As measured, Co3O4 (spinel, Fd-3m) has an ordered moment of 3.4 μB (for Co, neutron diffraction). r2SCAN+U predicts that Co3O4 (I-4) has a highest magnetic moment on any atom of 2.75 μB, a saturation magnetisation μ_0M_s of 0.38 T and an energy by which FM order is favored over the best competing order of -177 meV per magnetic atom.

r2SCAN+rVV10 gives GdFe2Si2 (I4/mmm, no. 139) a highest magnetic moment on any atom of 7.08 μB, a saturation magnetisation μ_0M_s of 1.80 T, a modulus of the electron spin polarization P(EF) of 25 % and an energy by which FM order is favored over the best competing order of 11 meV per magnetic atom.

r2SCAN predicts that Fe7Ge (Im-3m, no. 229) has a highest magnetic moment on any atom of 2.78 μB, a saturation magnetisation μ_0M_s of 2.21 T, a modulus of the electron spin polarization P(EF) of 13 % and an energy by which FM order is favored over the best competing order of 235 meV per magnetic atom.

r2SCAN+rVV10 gives K2Cu2ClF5 (P4/mbm, no. 127) a highest magnetic moment on any atom of 0.67 μB, a saturation magnetisation μ_0M_s of 0.00 T and an energy by which FM order is favored over the best competing order of -72 meV per magnetic atom.

r2SCAN predicts that Fe7Sn (Im-3m, no. 229) has a highest magnetic moment on any atom of 2.85 μB, a saturation magnetisation μ_0M_s of 2.08 T, a modulus of the electron spin polarization P(EF) of 21 % and an energy by which FM order is favored over the best competing order of 156 meV per magnetic atom.

r2SCAN+U+rVV10 predicts that WBr2F (Cmcm, no. 63) has a highest magnetic moment on any atom of 1.42 μB and a saturation magnetisation μ_0M_s of 0.00 T.

r2SCAN+U gives MnPa2O6 (P-3m1, no. 164) a highest magnetic moment on any atom of 4.43 μB, a saturation magnetisation μ_0M_s of 0.00 T and an energy by which FM order is favored over the best competing order of -2 meV per magnetic atom.

r2SCAN predicts that Cs3Mn4Fe2Sb6 (C2/m, no. 12) has a highest magnetic moment on any atom of 4.11 μB and an energy by which FM order is favored over the best competing order of -219.4 meV per magnetic atom.